compound, theory, remark, thermodynamic threshold (T = 0 K) [eV]
gas-phase dissociative ionization e⁻ + VEtCl3 → VEtCl2⁺ + Cl + 2 e⁻, PBE0-D3(BJ)//ωB97X-D3(BJ), not checked against measurements, 11.48